| compound | case | method | remark | result |
|---|---|---|---|---|
| tetragonal (P42/nmc) ZrO2 with La on 6.25% of the cation sites and Ta on 6.25% of the cation sites | clamped to the polar phase's (001) plane at -2% biaxial strain, in its own lowest orientation, one quasi-random Zr28La2Ta2O64 cell | r²SCAN | not checked against measurements | mean optical permittivity 5.06 |
| hexagonal indium nitride | H_N defect, charge +2, no free-carrier scattering, 1e20 defects/cm³, averaged over directions | r2SCAN + T-matrix and Boltzmann transport | this method missed its lab check on dopants that give free carriers; the defect's scattering is probably a little low; rough, as an atom is too loosely held to be harmonic | lattice thermal conductivity at 300 K (with only the defect's force-constant change) 37.8 W/(m K) |
| 4-atom titanium cluster on the (100) surface of copper | lowest heaped or upright form | r2SCAN+rVV10 | - | shortest Ti-Ti distance within the cluster 2.55 Å; shortest distance to a surface Cu atom 2.50 Å; net Bader charge on the cluster 2.15 e; net Hirshfeld spin moment on the cluster 4.7 μB; adhesion energy against the free cluster frozen in this shape (positive if bound) 8.55 eV |
| a free-standing (001) film of 6 cation layers cut from polar orthorhombic (Pca21) HfO2 | polar axis c, with 1 × (O replaced by N on the positive face and H⁺ added on the negative face) per 26 Å² cell | r2SCAN on r2SCAN+rVV10 geometries | not checked against measurements; sensitive to the arrangement of H | vacuum level at the polarization's positive face minus that at its negative face 0.55 eV |